First-principles data

compound; symmetry; system; theory; remark; result
zircon (ZrSiO4); -; fluorine-fluorine pair (F_O–F_O); HSE06; "the host may rearrange around F_O–F_O(-1); the host may rearrange around F_O(-1)"; pair binding energy (F_O′ + F_O^× → (F_O-F_O)′, positive = bound) 0.71 eV
Na(110) on top of VC(110); -; -; r2SCAN+rVV10; -; "separation work 1.62 J/m²; W_adh (upper limit 2 × metal surface energy) 0.53 J/m²; contact angle θ 0 deg"
Li2Mg6Au; P-3m1; 197Au Mössbauer effect; r²SCAN; -; "nuclear quadrupole splitting of Au 0.31 mm/s; principal component of the electric field gradient at the gold site 2.91 ×10²¹ V/m²; EFG asymmetry parameter η at the Au site 0.00"
MnCo5; Cmmm; -; r2SCAN + spin-orbit coupling; -; "MAE per unit volume 0.12 MJ/m³; magneto-crystalline anisotropy energy E_MCA 0.0086 meV per magnetic atom; μ₀H_a 0.14 T; hardness parameter κ 0.18; BH_max limit 227 kJ/m³"